Computed values

SrInRhO4 (space group Pnma) by r2SCAN meta-GGA -> E$_{form}$ -1.90 eV atom⁻¹
GeMoO$_4$ (space group P2$_1$/c) by r2SCAN meta-GGA -> E$_{form}$ -1.90 eV atom⁻¹